DFT results

ZSM-22-type SiGeO4 (TON) with 12 CF2 linkages
functional: the DFT code (rVV10)
stiffness under uniform strain: 31.5 GPa
zero-frequency dielectric constant: 4.53
mass density (ρ): 2.75 g/cm³